| crystal | symmetry | functional | remark | E_f [eV/atom] |
|---|---|---|---|---|
| trigonal Nb₂Mo₂SSe₇ | P3m1 | rVV10 | - | -0.72 |
| Ba3Sr3AsP2Br3 | Cm | PET-MAD-S 1.6 (machine-learned potential) | - | -1.92 |
| monoclinic Sc₈Si₃C₃ | C2 | GGA-PBEsol | - | -0.53 |
| triclinic Zr₄S₂Te₅Se | P1 | LDA | doubtful: it includes the strain energy of another functional's geometry | -1.12 |
| cubic Zr₆CuAg | Pm3̄ | HSE | - | 0.05 |
| tetragonal YNi₂Si₂ | I4/mmm | r²SCAN | - | -0.88 |
| rhombohedral In₂BiS | R3̄m | r²SCAN | doubtful: it relaxed to a cell whose proportions differ from the given one's by over 8% | -0.21 |
| hexagonal CdP₂ | P6₃/mmc | HSE | - | 0.09 |
| monoclinic C₅Si₃ | Pm | GGA-PBEsol | - | 0.13 |
| hexagonal InGeSb | P6₃mc | GGA-PBEsol | - | 0.07 |
| orthorhombic HfVGe₂ | Imm2 | GGA-PBEsol | - | -0.17 |
| orthorhombic Ta₃Ir₄Cu | Pmmm | GGA-PBEsol | - | -0.44 |